Task: estimate the r²SCAN result for La₃Fe₂Sn₇ [Cmmm, #65].
Answer: mean net atomic charge of La from Bader analysis 1.42 e, mean net atomic charge of Fe from Bader analysis -0.18 e and mean net atomic charge of Sn from Bader analysis -0.56 e

Task: estimate the r²SCAN result for LaRhIrGa₂ [I4̄m2, #119].
Answer: occupation n_5d per La atom 2.0, E_F-referenced center of mass of the occupied La 5d partial DOS -2.77 eV, occupation n_4f per La atom 0.2, E_F-referenced center of mass of the occupied La 4f partial DOS -1.98 eV, occupation n_4d per Rh atom 8.3 and E_F-referenced center of mass of the occupied Rh 4d partial DOS -2.52 eV

Task: estimate the r²SCAN result for Ca₂Pt₂In [Immm, #71].
Answer: average atomic basin volume of calcium from Bader analysis 13.9 Å³, average atomic basin volume of platinum from Bader analysis 30.1 Å³ and average atomic basin volume of indium from Bader analysis 24.6 Å³

Task: estimate the r²SCAN+rVV10 result for C₁₈H₁₈Cl₂F₄N₂Pd [P1̄, #2].
Answer: B_0 13 GPa

Q: What does r²SCAN+rVV10 give for Ni₃FeSe₈ [C2/m, #12]?
A: The largest local spin moment inside an integration sphere is 1.78 μ_B.

Q: What does r²SCAN+U+rVV10 give for Na₂MnBr₂Cl₂ [Cmmm, #65]?
A: The volume is 25.1 Å³/atom.

Task: estimate the r²SCAN+rVV10 result for EuGdSe₂ [R3̄m, #166].
Answer: enthalpy of formation -2.21 eV per atom

Task: estimate the r²SCAN result for Ta12MoO33 [C2].
Answer: m_e* along b 0.47 mₑ, m_e* (6° from c*) 1.2 mₑ and electron effective mass at 6° from the a axis 2.5 mₑ